Simulation summary

A Si dangling bond (backed by three Si, a centre of the Pb family) with added H near the interface of SiO2 on Si(001) (model 2) (1.1 Å into the Si from interface 1) was studied in HISS (remark: one site in one model; shallow levels aren't counted; a lower structure may be missing), where its q for all E$_F$ within the Si band gap equals 0.00 e.
interstitial oxygen near the interfaces of a HfO$_2$/SiO$_2$ bilayer dielectric on Si(110) (7.1 Å into the Si from interface 1, the upper (110) face of Si against SiO2, bonded to 2 Si at charge 0) was studied in TASK (remark: one site in one model; shallow levels aren't counted), where its q for all E$_F$ within the Si band gap equals 0.00 e.
a near-interface N vacancy with incorporated H in the Si$_3$N$_4$/Si(001) stack (at a depth of 2.1 Å in amorphous Si$_3$N$_4$ from interface 1) was studied in HSE06 (remark: one site in one model; shallow levels aren't counted; includes a wider rearrangement of the stack; the defect moves or rebonds away from this site), where its q for all E$_F$ within the Si band gap equals 0.00 e.
Within r2SCAN, interstitial oxygen near the interfaces of a Hf$_{0.5}$Zr$_{0.5}$O$_2$/SiO$_2$ bilayer dielectric on Si(001) (interface 4, lower Si (001) face/SiO$_2$, 0.1 Å on the Si side, 2 Si coordination for charge 0, 2 Si coordination for charge -2) (remark: one site in one model; shallow levels aren't counted; the defect moves or rebonds away from this site) is found to have a q for all E$_F$ within the Si band gap of 0.00 e.